First-principles data

formula & system & functional & remark & TS energy relative to separated reactants [eV] & transition-state energy difference between the inhibited and uninhibited surfaces (inhibited − uninhibited, each at its best site) [eV] \\
\hline
Ru(0001) (clean surface) & reaction CCTBA → C12H9Co2O6* + H* (by C-H scission; CCTBA = dicobalt hexacarbonyl tert-butylacetylene) at a full inhibitor layer of aniline (bound by aniline → C6H6N* + ½ H2; 1.9 per nm²), 1.57 nm² supercell & optB88-vdW//r2SCAN+rVV10 & not checked against measurements; other bonds change too; the inhibitors move aside, over an unknown barrier; the top may be a constrained point on the way into the layer & -0.77 & 4.80 \\